| Crystal | Space group | System | Theory | Remark | Result |
|---|---|---|---|---|---|
| BeMg3Se4 | I-42m | on the lattice of BeMg3S4 | hybrid DFT (HSE06) | - | calculated band gap 3.74 eV |
| YSeI | Pmmn | -1% biaxial strain in the (001) plane | r2SCAN+D3(BJ) | without LO-TO splitting | highest zone-center phonon frequency 214 cm⁻¹ |